Computed values

TaNb₃Ni₈Cu₄ [Fmm2, no. 42] | r²SCAN | V/N: 12.4 Å³ per atom
Ti₄V₂PdAu [Pm, no. 6] | r²SCAN | V/N: 15.4 Å³ per atom
Fe2Cu4AlIn7 [C2] | PET-OMat-S (machine-learned potential) | V/N: 18.2 Å³ per atom
MoIr₆Ga [P4/mmm, no. 123] | HSE06 | V/N: 14.1 Å³ per atom
NiCu₂Al [I4̄m2, no. 119] | EAM (force field) | V/N: 12.9 Å³ per atom
RbPt₂Se₃ [R3̄m, no. 166] | HSE06 | V/N: 27.5 Å³ per atom
Li4Tl2Al2SeS7 [P1] | SevenNet-0 (machine-learned potential) | V/N: 22.9 Å³ per atom
NbRuNiAl [F4̄3m, no. 216] | PBEsol | V/N: 13.9 Å³ per atom
Mg₃Sn₅O₈ [Cmm2, no. 35] | rev-vdW-DF2 | V/N: 18.0 Å³ per atom
Cd4At7Cl [P1] | PBEsol | V/N: 42.2 Å³ per atom
Co₄Hf₂SiGe₃ [Amm2, no. 38] | SevenNet-l3i5 (machine-learned potential) | V/N: 14.3 Å³ per atom
TiMnFeAl [F4̄3m, no. 216] | PBEsol | V/N: 12.3 Å³ per atom
Au₃Ag₇ [C2/m, no. 12] | MACE-MPA-0 (machine-learned potential) | V/N: 18.0 Å³ per atom
Ba2IrPdIn4 [Amm2] | r²SCAN | V/N: 26.7 Å³ per atom
Sr2LaTaO6 [C2/m] | MACE-MPA-0+D3(BJ) (machine-learned potential) | V/N: 15.3 Å³ per atom
Ge₂O₃ [R3̄, no. 148] | r2SCAN+rVV10 | V/N: 13.2 Å³ per atom
Sr6TeS4Se [C2/m] | HSE06 | V/N: 29.7 Å³ per atom
NbMnIrAl [F-43m] | PET-OMat-S (machine-learned potential) | V/N: 14.4 Å³ per atom
BaNiGe₃ [Fmm2, no. 42] | MACE-MPA-0 (machine-learned potential) | V/N: 20.9 Å³ per atom
Ba2Zn4Si3GeO14 [Pm] | MACE-MPA-0 (machine-learned potential) | V/N: 14.9 Å³ per atom
Cd₄Zn₂Se₅Te [Cm, no. 8] | HSE06 | V/N: 28.0 Å³ per atom
PtIn5 [I4/mcm] | PET-OMat-S (machine-learned potential) | V/N: 24.1 Å³ per atom
Ba₂SnSb₂ [C2/m, no. 12] | PET-MAD-S 1.6 (machine-learned potential) | V/N: 36.1 Å³ per atom
MnSn₄TeSe₄ [I4/m, no. 87] | r²SCAN | V/N: 27.3 Å³ per atom
Rb4Cd4O2Se3S [P1] | MACE-MPA-0 (machine-learned potential) | V/N: 27.8 Å³ per atom
LiBaBiI6 [P312] | SevenNet-l3i5 (machine-learned potential) | V/N: 45.4 Å³ per atom
Au₄Si [I4̄2m, no. 121] | r²SCAN | V/N: 18.0 Å³ per atom
Co2Pt7 [Fmmm] | PBEsol | V/N: 14.2 Å³ per atom
Y₄BiTe₃ [I4/mmm, no. 139] | r²SCAN | V/N: 29.9 Å³ per atom
ordered Zr₀.₅Hf₀.₅Pd [Cmmm, no. 65] | HSE06 | V/N: 18.5 Å³ per atom
CoPd₂PtSe₆ [R3̄, no. 148] | PBEsol | V/N: 18.6 Å³ per atom
Ti₂V₂Si₂C [Cm, no. 8] | r²SCAN | V/N: 13.3 Å³ per atom